DFT results

LAK gives substitutional Bi (BiGe) in simple cubic germanium (#221) (substituted fraction x = 1/32) a density of states within about 0.4 eV of the Fermi level of 0.442 states/eV per atom.

PBEsol predicts that SnGeSiN4 (#6) has a lattice constant a of 7.947 Å, a lattice constant b of 3.124 Å and a lattice constant c of 8.101 Å.

PET-MAD-S 1.6 (machine-learned potential) predicts that Hf5Zr (#187) has an elastic constant C44 of 38.52 GPa.

MS2 predicts that a (110)-oriented surface of rock-salt tin(II) telluride (#225) (d_slab = 6.8 Å) has a surface energy of 0.49 J/m².